DFT results

At the HSE06 hybrid DFT level, the (110) surface plane of CdF₂ (space group P4₂/mnm, tetragonal) (film thickness 18.1 Å) shows an ionization potential of 9.29 eV. In experiments on CdF2 (Fm-3m), the ionisation energy is 11.7 eV (photoemission threshold, Ar-sputtered and annealed surface, UPS).
According to rev-vdW-DF2, a two-dimensional (2D) nanosheet of W₄SnS₁₀ (space group Cm, monoclinic) (1-layer slab) has an ionization potential of 5.66 eV.
At the HISS level, a two-dimensional (2D) nanosheet of WTe₂ (space group P6̄m2, hexagonal) (2L) shows an ionization potential of 5.05 eV.
At the r2SCAN meta-GGA level, the (100) surface plane of ordered Cd₀.₆Hg₀.₄S₀.₆Se₀.₄ (space group C2, monoclinic) (film thickness 4.7 Å) shows an ionization potential of 6.02 eV.
At the r2SCAN+SOC level, the (001) surface plane of AgNO₃ (space group P2₁2₁2, orthorhombic) (film thickness 10.2 Å) shows an ionization potential of 6.75 eV.
According to BLYP, the (100) surface of SrTcO3 (space group C2/m) (18.2 Å film) has an ionization potential of 3.25 eV.
At the r2SCAN+D3(BJ) level, a two-dimensional (2D) nanosheet of UB₂O₆ (space group C2/c, monoclinic) (2L) shows an ionization potential of 8.28 eV.
At the TASK level, the (10-10) surface of Ca3N2 (space group R-3c) (3.5 Å film) shows an ionization potential of 1.44 eV.